Simulation summary

According to vdW-DF-C09, the (0 0 1) orthorhombic HfCoGe surface (space group Pnma) (10.7-Å-thick slab) has an electronic DOS in a window of about ±0.2 eV centered on the Fermi energy of 0.914 states/eV per atom.
According to r2SCAN+SOC, a neutral hafnium vacancy (V$_{Hf}$) in monoclinic HfZrW$_2$C$_4$ (space group C2/m) (32-site supercell) has an electronic DOS in a window of about ±0.4 eV centered on the Fermi energy of 0.199 states/eV per atom.